Calculated properties

Al5AsP4 (I-4, tetragonal) (under uniaxial strain of +2.4% in the [001] direction, other dimensions fixed) was studied in DFT-r2SCAN, where its computed lowest direct band-gap energy E_dir equals 2.221 eV. Within HSE06@PBE, Al3As3InSb (Cm, monoclinic) is found to have a computed lowest direct band-gap energy E_dir of 1.551 eV. CdMg3O4 (Amm2, orthorhombic) was studied in HSE06@PBE, where its computed lowest direct band-gap energy E_dir equals 3.229 eV. Ga4InN6Y (Cm, monoclinic) was studied in PBE0@PBE, where its computed lowest direct band-gap energy E_dir equals 3.090 eV.